According to HSE, Ga at an interstitial site (Ga_{i}) in HZO (Pc) (ordered alloy, at the energy minimum of the migration path) (remark: a rival form or path lies close; not checked against measurements) has a minimum principal component of the elastic dipole tensor, charge state +3, Fermi level at the valence band maximum (positive for expansion) of 14.9 eV, an elastic dipole tensor, middle principal component, q = +3, EF at VBM, positive if the defect expands the lattice of 20.3 eV and a P_max(q = +3, EF = E_VBM), largest eigenvalue of the elastic dipole tensor (positive = expansion) of 41.5 eV. At the r2SCAN on r2SCAN+rVV10 geometries level, a C atom (in a molecule with no bond to the surface; bonded to H and 2 C; one of 5 alike) of intact adsorbed PhSH on a-SiO2 functionalized with OH at 4.1 groups/nm² (θ = 0.69 nm⁻²) (remark: one small patch, and a learned potential made the glass; the surface is metastable, as it has a lower form) shows a ground-state partial charge on C from Bader analysis of 0.10 e, a Bader charge of C with the core hole (hole charge included) of -1.23 e, an adsorbate Bader electron gain in the core-hole state (overstates charge transfer) of 0.07 and a range (max − min) of C 1s shifts over like atoms in the initial-state approximation of 0.26 eV. At the ωB97M-V/SMD//B3LYP-D4 with no outer waters level, [Cd(C6H5O7)(H2O)5]⁻ in aqueous solution (capped trigonal prismatic, singlet, ligand bound by 1 alcohol OH and 1 carboxyl O, protonated at coordinated alcohol O; ligand, in any protonation state: citrate) shows an IAO charge on Cd of 1.59 e, an intrinsic atomic orbital charge on the citrate ligand of -2.65 e, a mean q_IAO per H₂O ligand of 0.01 e and a highest IAO charge on any H atom of 0.427 e. According to harmonic transition-state theory on rev-vdW-DF2, the H-transfer step from adsorbed AlHF to the Ir(111) surface, AlHF* → AlF* + H* (remark: this method missed its lab check on barriers; no saddle was found on the path) has a base-10 logarithm of the per-site reverse rate constant in s⁻¹ at 300 °C and unit coverages of 12.7. According to HSE06 on r2SCAN geometries, an In atom (bonded to 6 O; 3.96 Å from the defect) at an O vacancy (charge +2; the missing O was bonded to 3 In; nearest metals In at 2.5 Å, In at 2.7 Å, In at 2.8 Å, In at 2.9 Å and In at 3.6 Å) in amorphous In2O3 (remark: such values missed their lab check, which had only other elements; a learned potential made the glass) has a ¹¹⁵In C_Q of 184 MHz. At the r2SCAN+rVV10 level, one Pt atom on free-standing pristine monolayer h-BN (where it lands, in a periodic sheet of 72 atoms) shows an absolute HOMO level on the vacuum scale, atom side of -5.37 eV and an E_LUMO vs. vacuum level on the side with the atom of -3.27 eV. According to DD-PBE0 on HSE06 geometries, Ge on Si's site next to a vacancy of Si in diamond cubic Si (Fd-3m) (charge +1, spin 1/2, about Cs symmetry, nucleus: Si with 3 Si at 2.34 Å, with the most spin) (remark: sensitive to the k-mesh; rough, as it's sensitive to the k-mesh; the isotropic part lacks core polarization) has an isotropic part of the ²⁹Si hyperfine tensor of -308 MHz and an anisotropic HF interaction constant b for ²⁹Si (defined by A∥ = a + 2b) of -51.3 MHz. According to LAK on r2SCAN geometries, an O atom (bonded to 1 In, 1 Ga and 1 Zn; 3.13 Å from the defect) at an O vacancy (charge +2; the missing O was bonded to 2 Ga and 1 Zn; nearest metals Ga at 2.1 Å, Ga at 2.7 Å, Zn at 2.7 Å, Ga at 3.4 Å and Zn at 3.9 Å) in amorphous InGaZnO4 (cooled at 270 K/ps) (remark: such values missed their lab check; a learned potential made the glass) has a ¹⁷O QCC (C_Q) of 4.21 MHz. At the r2SCAN ΔSCF level, an O atom (of a hydroxyl; neighbours Ga at 1.87 Å (which has 5 O), In at 2.19 Å (5 O); H at 0.978 Å; 0.98 Å from the defect) at interstitial H (charge +1; as a hydroxyl; nearest metals Ga at 2.4 Å, Ga at 2.5 Å, In at 2.7 Å, Ga at 2.8 Å and Ga at 3.0 Å) in amorphous In-Ga oxide (In:Ga = 1:5) (remark: a learned potential made the glass; without the cell's charged background, about 0.2 eV higher per unit of positive charge) shows a core-electron binding energy shift ΔCEBE of O 1s from the O mean in the defect-free film of 1.34 eV. According to harmonic transition-state theory on rev-vdW-DF2, dissociation of adsorbed HCO into CO* and H* on Si-terminated C54 TiSi2(111) (remark: this method missed its lab check on barriers; no saddle was found on the path) has a log10 of the forward rate coefficient in s⁻¹ at 200 °C of 7.4, a log10 of the forward rate coefficient in s⁻¹ at 300 °C of 8.7, a log10 of the forward rate coefficient in s⁻¹ at 400 °C of 9.6 and a base-10 logarithm of the per-site reverse rate constant in s⁻¹ at 300 °C and unit coverages of 5.4. At the transition-state theory on r2SCAN+rVV10 level, the reaction O-H* + HfCl4 → O-HfCl3* + HCl at a full inhibitor layer of butylphosphonic acid (bound by BuPO3H2 + OH* → PC4H10O3* + H2O; 4.5 per nm²) on hydroxylated monoclinic ZrO2(-111), with 4.5 bridging OH per nm² (1.33 nm² cell, gas at 10 Pa) (remark: not checked against measurements; from a constrained structure, not a true saddle; the reference layer relaxed to a lower form; with estimated vibrations) shows a log₁₀ of the Arrhenius prefactor for the surface reaction starting from the adsorbed state, in s⁻¹, at 250 °C of 13.1 and a lg(k/s⁻¹) for the reaction starting from the adsorbed state, 250 °C of -33.0. At the RPBE//rev-vdW-DF2 level, the reaction Ru(C2H5)Cp(CO)2(g) + 19/2 O2(g) → Ru(s) + 7 CO2(g) + 2 CO(g) + 5 H2O(g) (remark: this method missed its lab check, putting depositions too far uphill) shows an electronic reaction energy ΔEr of -37.39 eV, a ΔG_rxn (200 °C, each gas at 1 bar) of -39.42 eV, a ΔG_rxn (300 °C, each gas at 1 bar) of -39.87 eV and a ΔG_rxn (400 °C, each gas at 1 bar) of -40.31 eV. According to CCSD(T)//ωB97X-D3(BJ), the gas-phase dissociative ionization e⁻ + SF3Cl → SF2Cl + F⁺ + 2 e⁻ (remark: not checked against measurements) has a minimum energy thermochemically required for the reaction at 0 K of 21.09 eV. At the PBEsol + Kubo-Greenwood level, random substitution of zirconium by aluminum in zirconium trialuminide (I4/mmm) (tetragonal D0_23, overall defect site fraction 2.9/100, or 12% on the zirconium sublattice, frozen lattice, mean over directions) (remark: not checked against measurements) shows a ρ0 of 94.3 μΩ-cm and a residual electrical resistivity normalized by defect concentration of 33 μΩ cm per % of sites. At the GGA-PBEsol level, diffusion of the Ni vacancy along the Σ5 (310)[001] symmetric tilt grain boundary in CsCl-type NiAl (remark: not checked against measurements) shows a point-defect segregation energy from bulk NiAl (negative if exothermic) of -0.07 eV. According to r2SCAN + T-matrix and Boltzmann transport, Sn on Ga's site in alpha-Ga2O3 (R-3c) (charge +1, no free-carrier scattering, 1e20 defects/cm³) (remark: this method missed its lab check on dopants that give free carriers; the defect's scattering is probably a little low) has a lattice thermal conductivity perpendicular to the c axis at 300 K of 15.4 W m⁻¹ K⁻¹ and a lattice thermal conductivity along the c axis at 300 K of 16.3 W m⁻¹ K⁻¹.